DFT results

Within MACE-MPA-0 (machine-learned potential), YBiO4 (I41/amd) (remark: without LO-TO splitting) is found to have a highest Γ-point phonon frequency of 600 1/cm.
rhombohedral Ga$_2$Se$_2$Te (R$\bar{3}$m) was studied in rev-vdW-DF2, where its formation energy equals -0.34 eV/atom.